Calculated properties

When the reaction Al(CH3)2(Cp)* → Al(CH3)(Cp)* + CH3* on Al-terminated D023-ZrAl3(110) is calculated with harmonic transition-state theory on r²SCAN+rVV10//rev-vdW-DF2 (remark: the same calculation in rev-vdW-DF2 missed its lab check on barriers; the saddle has no imaginary mode on a rigid slab), the log10(kf/s⁻¹) at 200 °C is 12.2, the log10(kf/s⁻¹) at 300 °C is 12.3, the log10(kf/s⁻¹) at 400 °C is 12.3, the log10 of the reverse rate constant in s⁻¹ at 300 °C, per site at unit coverages is 11.3 and the common logarithm of the reaction probability per molecule striking the surface from the gas at 300 °C is 0.0. We ran harmonic transition-state theory on rev-vdW-DF2 on the reaction Co(acac)2* → Co(CH3C(O)CHC(CH2)O)(acac)* + H* on Si-terminated CoSi2(111) precovered with 2.7 acac per nm² (1.49 nm² cell, acac: acetylacetonate) (remark: this method missed its lab check on clean surfaces' barriers; an adsorbed state may be short-lived; the barrier may be far too high, as the path may not begin at the reactant's lowest pose; the surface itself rearranges; the layer rearranges into a higher form than its reference, and a lower one may exist; the search may have missed a lower arrangement of the layer; may be too fast, as any rise to the separated fragments isn't counted) and found that its log10(kf/s⁻¹) at 200 °C is -6.3, its log10(kf/s⁻¹) at 300 °C is -3.0 and its log10(kf/s⁻¹) at 400 °C is -0.7. When the reaction Sc(Me-amd)Cp2* → Sc(cyclo[CCHCHCHCH])(Me-amd)(Cp)* + H* on Al/Sc-terminated Al3Sc(111) precovered with 2.5 CH3CH(CH2)CH3 per nm² (2.03 nm² cell, Me-amd: N,N'-dimethylacetamidinate) is calculated with harmonic transition-state theory on optB88-vdW//rev-vdW-DF2 (remark: the same calculation in rev-vdW-DF2 missed its lab check on clean surfaces' barriers; may be too fast, as any rise to the separated fragments isn't counted), the log10(kf/s⁻¹) at 200 °C is 0.6, the log10(kf/s⁻¹) at 300 °C is 2.8 and the log10(kf/s⁻¹) at 400 °C is 4.4. When the reaction SiHBr2* → SiHBr* + Br* on Mo/Si-terminated tetragonal MoSi2(110) is calculated with harmonic transition-state theory on optB88-vdW//rev-vdW-DF2 (remark: the same calculation in rev-vdW-DF2 missed its lab check on barriers; the saddle has no imaginary mode on a rigid slab; the saddle is mainly another motion than the bond's breaking), the log10(kf/s⁻¹) at 200 °C is 10.4, the log10(kf/s⁻¹) at 300 °C is 10.8, the log10(kf/s⁻¹) at 400 °C is 11.1 and the log10 of the reverse rate constant in s⁻¹ at 300 °C, per site at unit coverages is 10.1. We ran harmonic transition-state theory on optB88-vdW//rev-vdW-DF2 on the reaction Ru(C6H6)(tmm)* → Ru(C6H6)* + tmm* on Ru(0001) precovered with 10.1 H per nm² (1.59 nm² cell, tmm: trimethylenemethane) (remark: the same calculation in rev-vdW-DF2 missed its lab check on clean surfaces' barriers; the barrier may be too high, as the path starts above the reactants' lowest state; the search may have missed a lower arrangement of the layer; the path may rise further; only an estimate, as no saddle converged; may be too fast, as any rise to the separated fragments isn't counted) and found that its log10(kf/s⁻¹) at 200 °C is 5.5, its log10(kf/s⁻¹) at 300 °C is 6.8 and its log10(kf/s⁻¹) at 400 °C is 7.7. We ran harmonic transition-state theory on rev-vdW-DF2 on the reaction Ni(Me-amd)* → Ni* + Me-amd* on Si-terminated NiSi2(111) precovered with 15.6 Ni per nm² (1.15 nm² cell, Me-amd: N,N'-dimethylacetamidinate) (remark: this method missed its lab check on clean surfaces' barriers; the saddle has no imaginary mode on a rigid slab) and found that its log10(kf/s⁻¹) at 200 °C is 7.1, its log10(kf/s⁻¹) at 300 °C is 8.0, its log10(kf/s⁻¹) at 400 °C is 8.6 and its log10 of the reverse rate constant in s⁻¹ at 300 °C, per site at unit coverages is 9.7. We ran harmonic transition-state theory on r²SCAN+rVV10//rev-vdW-DF2 on the decomposition of NH3* to NH2* + H* over silicon-terminated NbSi2(10-12) with preadsorbed nitrogen (5.9 atoms/nm²) (supercell area of 1.53 nm²) (remark: the same calculation in rev-vdW-DF2 missed its lab check on clean surfaces' barriers; the surface itself rearranges; the layer rearranges into a lower form than its reference; an adsorbed state may be short-lived; the layer has a lower arrangement that the search missed; counts from the reactant's rearranged layer; the top may be too high, as its layer is in a higher form than the reactant's) and found that its log10(kf/s⁻¹) at 200 °C is 2.6, its log10(kf/s⁻¹) at 300 °C is 4.2 and its log10(kf/s⁻¹) at 400 °C is 5.4. When the reaction Al(CH3CH(CH2)CH3)3I* + Cu* → Al(CH3CH(CH2)CH3)2I* + Cu(CH3CH(CH2)CH3)* on Al/Cu-terminated η2-CuAl(001) (axes b < c < a) is calculated with harmonic transition-state theory on r²SCAN+rVV10//rev-vdW-DF2 (remark: the same calculation in rev-vdW-DF2 missed its lab check on barriers; DFT didn't follow the whole path), the log₁₀(k1/s⁻¹), forward step, per site with θ = 1 for each adsorbed reactant, T = 200 °C is 8.8, the log₁₀(k1/s⁻¹), forward step, per site with θ = 1 for each adsorbed reactant, T = 300 °C is 9.5, the log₁₀(k1/s⁻¹), forward step, per site with θ = 1 for each adsorbed reactant, T = 400 °C is 9.9 and the log10 of the reverse rate constant in s⁻¹ at 300 °C, per site at unit coverages is -1.0. When adsorbed SiCl4 → adsorbed SiCl3 + adsorbed Cl on Co/Si-terminated CoSi(100) bearing 3.2 Me-amd ligands per nm² (1.56 nm² cell, Me-amd: N,N'-dimethylacetamidinate) is calculated with harmonic transition-state theory on rev-vdW-DF2 (remark: this method missed its lab check on clean surfaces' barriers; the layer has a lower arrangement that the search missed; the barrier may be too low, as DFT didn't follow the whole path; a lower path may have been missed; may be too fast, as any rise to the separated fragments isn't counted), the log10(kf/s⁻¹) at 200 °C is 8.8, the log10(kf/s⁻¹) at 300 °C is 9.5 and the log10(kf/s⁻¹) at 400 °C is 10.0. We ran harmonic transition-state theory on RPBE//rev-vdW-DF2 on the reaction MoCp2* → Mo(Cp)* + (Cp)* on Mo(111) (remark: an adsorbate's ring lies on the surface, and has nearly left its metal) and found that its log10(kf/s⁻¹) at 200 °C is 7.6, its log10(kf/s⁻¹) at 300 °C is 8.6 and its log10(kf/s⁻¹) at 400 °C is 9.2. When the decomposition of adsorbed Si(CH3)2(OC(CH3)(CHC(CH3)(O))) to adsorbed acetylacetonate and adsorbed Si(CH3)2 on Cu(111) (acac: acetylacetonate) is calculated with harmonic transition-state theory on r²SCAN+rVV10//rev-vdW-DF2 (remark: the same calculation in rev-vdW-DF2 missed its lab check on barriers; no saddle was found on the path), the log10(kf/s⁻¹) at 200 °C is 7.3, the log10(kf/s⁻¹) at 300 °C is 8.6, the log10(kf/s⁻¹) at 400 °C is 9.5 and the log10 of the reverse rate constant in s⁻¹ at 300 °C, per site at unit coverages is 12.3. When the reaction Ni(Me-amd)2* → Ni(Me-amd)* + Me-amd* on Al/Ni-terminated NiAl(110) precovered with 12.2 Al per nm² (1.64 nm² cell, Me-amd: N,N'-dimethylacetamidinate) is calculated with harmonic transition-state theory on optB88-vdW//rev-vdW-DF2 (remark: the same calculation in rev-vdW-DF2 missed its lab check on clean surfaces' barriers; the surface itself rearranges; an adsorbed state may be short-lived; the barrier may be far too high, as the top wasn't joined to the reactant; no saddle, as the path falls straight to the products; may be too fast, as any rise to the separated fragments isn't counted; further bonds break past the saddle), the log10(kf/s⁻¹) at 200 °C is 2.0, the log10(kf/s⁻¹) at 300 °C is 3.5 and the log10(kf/s⁻¹) at 400 °C is 4.5. When the reaction NO* → N* + O* on Rh(100) is calculated with harmonic transition-state theory on RPBE//rev-vdW-DF2, the log10(kf/s⁻¹) at 200 °C is 4.6, the log10(kf/s⁻¹) at 300 °C is 5.9, the log10(kf/s⁻¹) at 400 °C is 6.9 and the log10 of the reverse rate constant in s⁻¹ at 300 °C, per site at unit coverages is 0.4. We ran harmonic transition-state theory on r²SCAN+rVV10//rev-vdW-DF2 on the F-transfer step from adsorbed CF3 to the Ir(100) surface, CF3* → CF2* + F* (remark: the same calculation in rev-vdW-DF2 missed its lab check on barriers) and found that its log10(kf/s⁻¹) at 200 °C is 9.9, its log10(kf/s⁻¹) at 300 °C is 10.4, its log10(kf/s⁻¹) at 400 °C is 10.7 and its log10 of the reverse rate constant in s⁻¹ at 300 °C, per site at unit coverages is 6.1. We ran harmonic transition-state theory on rev-vdW-DF2 on the reaction CH3NCH* → CH3N* + CH* on Al-terminated Ni2Al3(10-11) (remark: this method missed its lab check on barriers) and found that its log10(kf/s⁻¹) at 200 °C is -1.7, its log10(kf/s⁻¹) at 300 °C is 1.1, its log10(kf/s⁻¹) at 400 °C is 3.1 and its log10 of the reverse rate constant in s⁻¹ at 300 °C, per site at unit coverages is -9.6. When Al(CH3)2Cl* → Al(CH3)2* + Cl* on Al/Ir-terminated IrAl(110) with 2.9 preadsorbed CH2CHCH2 per nm² (supercell area of 1.02 nm²) is calculated with harmonic transition-state theory on rev-vdW-DF2 (remark: this method missed its lab check on clean surfaces' barriers; the layer rearranges into a higher form than its reference, and a lower one may exist; may be too fast, as any rise to the separated fragments isn't counted), the log10(kf/s⁻¹) at 200 °C is -0.8, the log10(kf/s⁻¹) at 300 °C is 1.5, the log10(kf/s⁻¹) at 400 °C is 3.1 and the log10 of the probability of reaction per impinging gas molecule at 300 °C, provided the layer does not block it is -2.7. When the surface reaction C2H6* → C2H5* + H* over θ-CuAl2(101) (Al/Cu termination) is calculated with harmonic transition-state theory on rev-vdW-DF2 (remark: this method missed its lab check on barriers), the log10(kf/s⁻¹) at 200 °C is -3.7, the log10(kf/s⁻¹) at 300 °C is -1.1, the log10(kf/s⁻¹) at 400 °C is 0.8, the log10 of the reverse rate constant in s⁻¹ at 300 °C, per site at unit coverages is 1.2 and the common logarithm of the reaction probability per molecule striking the surface from the gas at 300 °C is -13.2. When the reaction SiI2* → SiI* + I* on Si-terminated HfSi(210) (axes b < c < a) is calculated with harmonic transition-state theory on RPBE//rev-vdW-DF2, the log10(kf/s⁻¹) at 200 °C is 10.3, the log10(kf/s⁻¹) at 300 °C is 10.7, the log10(kf/s⁻¹) at 400 °C is 11.0, the log10 of the reverse rate constant in s⁻¹ at 300 °C, per site at unit coverages is 9.8 and the common logarithm of the reaction probability per molecule striking the surface from the gas at 300 °C is 0.0. We ran harmonic transition-state theory on r²SCAN+rVV10//rev-vdW-DF2 on the reaction Ni(CH2CHCH2)(Cp)* + H* → Ni(Cp)* + CH3CHCH2* on Ni-terminated δ-Ni2Si(100) (axes b < a < c) (remark: the same calculation in rev-vdW-DF2 missed its lab check on barriers; an adsorbate's ring lies on the surface, and has nearly left its metal; only an estimate, as no saddle converged) and found that its log₁₀(k1/s⁻¹), forward step, per site with θ = 1 for each adsorbed reactant, T = 200 °C is 4.5, its log₁₀(k1/s⁻¹), forward step, per site with θ = 1 for each adsorbed reactant, T = 300 °C is 6.0 and its log₁₀(k1/s⁻¹), forward step, per site with θ = 1 for each adsorbed reactant, T = 400 °C is 7.1. We ran harmonic transition-state theory on r²SCAN+rVV10//rev-vdW-DF2 on the reaction Al(CH3CH(CH2)CH3)3* → Al(CH3CH(CH2)CH3)2* + CH3CH(CH2)CH3* on Al-terminated RuAl(100) precovered with 1.9 tmm per nm² (1.61 nm² cell, tmm: trimethylenemethane) (remark: the same calculation in rev-vdW-DF2 missed its lab check on clean surfaces' barriers; may be too fast, as any rise to the separated fragments isn't counted) and found that its log10(kf/s⁻¹) at 200 °C is 1.7, its log10(kf/s⁻¹) at 300 °C is 3.4 and its log10(kf/s⁻¹) at 400 °C is 4.6. We ran harmonic transition-state theory on optB88-vdW//rev-vdW-DF2 on SiFI2* ⟶ SiFI* + I* on the Si-terminated ZrSi2(021) surface (c < a < b) (remark: the same calculation in rev-vdW-DF2 missed its lab check on barriers) and found that its log10(kf/s⁻¹) at 200 °C is 10.1, its log10(kf/s⁻¹) at 300 °C is 10.6, its log10(kf/s⁻¹) at 400 °C is 10.9 and its log10 of the reverse rate constant in s⁻¹ at 300 °C, per site at unit coverages is 3.0. When Cl elimination from adsorbed PtCl2(CO)2 to adsorbed PtCl(CO)2 on Si-terminated PtSi(011) (lattice axes b < a < c) carrying 15.8 preadsorbed Si/nm² (supercell area of 1.58 nm²) is calculated with harmonic transition-state theory on RPBE//rev-vdW-DF2 (remark: the surface itself rearranges; an adsorbed state may be short-lived; the barrier may be too high, as the path starts above the reactants' lowest state; the saddle has no imaginary mode on a rigid slab; the search may have missed a lower arrangement of the layer; the saddle is mainly another motion than the bond's breaking; may be too fast, as any rise to the separated fragments isn't counted), the log10(kf/s⁻¹) at 200 °C is 10.6, the log10(kf/s⁻¹) at 300 °C is 11.1 and the log10(kf/s⁻¹) at 400 °C is 11.5. We ran harmonic transition-state theory on r²SCAN+rVV10//rev-vdW-DF2 on the reaction Ta(CH3)3Cl2* → Ta(CH2)(CH3)2Cl2* + H* on Al-terminated Al3Ta(110) precovered with 17.2 Al per nm² (1.4 nm² cell) (remark: the same calculation in rev-vdW-DF2 missed its lab check on clean surfaces' barriers; the barrier may be too high, as the path starts above the reactants' lowest state; a lower path, on which other bonds change too, may exist; may be too fast, as any rise to the separated fragments isn't counted) and found that its log10(kf/s⁻¹) at 200 °C is -2.4, its log10(kf/s⁻¹) at 300 °C is 0.1, its log10(kf/s⁻¹) at 400 °C is 1.8 and its common logarithm of the reaction probability per molecule striking the surface from the gas at 300 °C is -13.3. When Si2H6* → SiH3SiH2* + H* on a NiSi(111) slab (Ni/Si-terminated) with a preadsorbed Cp coverage of 1.9 nm⁻² (supercell area of 1.54 nm²) is calculated with harmonic transition-state theory on rev-vdW-DF2 (remark: this method missed its lab check on clean surfaces' barriers; getting through the layer probably has a higher barrier), the log10(kf/s⁻¹) at 200 °C is 10.3, the log10(kf/s⁻¹) at 300 °C is 10.5, the log10(kf/s⁻¹) at 400 °C is 10.5, the log10 of the reverse rate constant in s⁻¹ at 300 °C, per site at unit coverages is 0.5 and the log10 of the probability of reaction per impinging gas molecule at 300 °C, provided the layer does not block it is -0.7. When the reaction SiCl4* → SiCl3* + Cl* on Si-terminated MnP-type RhSi(011) (axes b < a < c) precovered with 20.2 Rh per nm² (1.58 nm² cell) is calculated with harmonic transition-state theory on r²SCAN+rVV10//rev-vdW-DF2 (remark: the same calculation in rev-vdW-DF2 missed its lab check on clean surfaces' barriers; the saddle is mainly another motion than the bond's breaking; may be too fast, as any rise to the separated fragments isn't counted), the log10(kf/s⁻¹) at 200 °C is 10.9, the log10(kf/s⁻¹) at 300 °C is 11.2, the log10(kf/s⁻¹) at 400 °C is 11.4 and the common logarithm of the reaction probability per molecule striking the surface from the gas at 300 °C is 0.0. When the reaction SiH2I2* → SiH2I* + I* on Ru/Si-terminated CsCl-type RuSi(110) precovered with 7.2 Cl per nm² (0.97 nm² cell) is calculated with harmonic transition-state theory on optB88-vdW//rev-vdW-DF2 (remark: the same calculation in rev-vdW-DF2 missed its lab check on clean surfaces' barriers; the layer rearranges into a higher form than its reference, and a lower one may exist; an adsorbed state may be short-lived; the surface itself rearranges; only an estimate, as no saddle converged), the log10(kf/s⁻¹) at 200 °C is 8.5, the log10(kf/s⁻¹) at 300 °C is 9.1 and the log10(kf/s⁻¹) at 400 °C is 9.6. When decomposition of adsorbed Pt(CH3)2(CO) to adsorbed Pt(CH3)2 and adsorbed CO on the Pt(111) surface is calculated with harmonic transition-state theory on RPBE//rev-vdW-DF2, the log10(kf/s⁻¹) at 200 °C is 9.7, the log10(kf/s⁻¹) at 300 °C is 10.2, the log10(kf/s⁻¹) at 400 °C is 10.6 and the log10 of the reverse rate constant in s⁻¹ at 300 °C, per site at unit coverages is 7.0. When the reaction cyclo[C(CH3)(Si)CHCHCHCH]* → (MeCp)* + Si* on Sc/Si-terminated ScSi(010) (axes c < a < b) is calculated with harmonic transition-state theory on RPBE//rev-vdW-DF2, the log10(kf/s⁻¹) at 200 °C is 10.3, the log10(kf/s⁻¹) at 300 °C is 10.6, the log10(kf/s⁻¹) at 400 °C is 10.9 and the log10 of the reverse rate constant in s⁻¹ at 300 °C, per site at unit coverages is -3.4. We ran harmonic transition-state theory on r²SCAN+rVV10//rev-vdW-DF2 on the reaction Ti(C6H6)2* → Ti(C6H6)* + C6H6* on Si-terminated C54-TiSi2(111) precovered with 7.7 CH3 per nm² (1.82 nm² cell) (remark: the same calculation in rev-vdW-DF2 missed its lab check on clean surfaces' barriers; the surface itself rearranges; may be too fast, as any rise to the separated fragments isn't counted) and found that its log10(kf/s⁻¹) at 200 °C is -5.5, its log10(kf/s⁻¹) at 300 °C is -2.3, its log10(kf/s⁻¹) at 400 °C is -0.1 and its log10 of the probability of reaction per impinging gas molecule at 300 °C, provided the layer does not block it is -14.2. When the reaction MoH2* + H* → MoH* + H2* on Si-terminated Mo5Si3(110) is calculated with harmonic transition-state theory on r²SCAN+rVV10//rev-vdW-DF2 (remark: the same calculation in rev-vdW-DF2 missed its lab check on barriers; a much lower path may exist), the log₁₀(k1/s⁻¹), forward step, per site with θ = 1 for each adsorbed reactant, T = 200 °C is -10.8, the log₁₀(k1/s⁻¹), forward step, per site with θ = 1 for each adsorbed reactant, T = 300 °C is -6.7, the log₁₀(k1/s⁻¹), forward step, per site with θ = 1 for each adsorbed reactant, T = 400 °C is -3.8 and the log10 of the reverse rate constant in s⁻¹ at 300 °C, per site at unit coverages is -0.7. When the dissociation of adsorbed HBr into adsorbed Br and H on the Si-terminated (112) surface of tetragonal WSi2 precovered with 6.4 Br per nm² (supercell area of 1.24 nm²) is calculated with harmonic transition-state theory on optB88-vdW//rev-vdW-DF2 (remark: the same calculation in rev-vdW-DF2 missed its lab check on clean surfaces' barriers; the surface itself rearranges; the layer has a lower arrangement that the search missed), the log10(kf/s⁻¹) at 200 °C is 8.1, the log10(kf/s⁻¹) at 300 °C is 8.8 and the log10(kf/s⁻¹) at 400 °C is 9.3. We ran harmonic transition-state theory on RPBE//rev-vdW-DF2 on the reaction Ti(N(CH3)2)2Cl2* + H* → Ti(N(CH3)2)2Cl* + HCl* on Al-terminated Al3Ti(110) precovered with 17.1 H per nm² (supercell area of 1.4 nm²) (remark: the layer rearranges into a higher form than its reference, and a lower one may exist; the search may have missed a lower arrangement of the layer; only an estimate, as no saddle converged; may be too fast, as any rise to the separated fragments isn't counted) and found that its log₁₀(k1/s⁻¹), forward step, per site with θ = 1 for each adsorbed reactant, T = 200 °C is -11.7, its log₁₀(k1/s⁻¹), forward step, per site with θ = 1 for each adsorbed reactant, T = 300 °C is -7.3 and its log₁₀(k1/s⁻¹), forward step, per site with θ = 1 for each adsorbed reactant, T = 400 °C is -4.2.